Simulation summary

## BPS2O2 in C2
DFT-PBEsol results
O–neighbour distance averaged over the 2 closest atoms: 1.522 Å
S–neighbour distance averaged over the 2 closest atoms: 1.985 Å

## Al2 In2 O1 S5 in C2
DFT-PBEsol results
O–neighbour distance averaged over the 2 closest atoms: 2.046 Å
S–neighbour distance averaged over the 2 closest atoms: 2.401 Å

## SnGe2O6 in C2
DFT (r2SCAN) results
O–neighbour distance averaged over the 2 closest atoms: 1.818 Å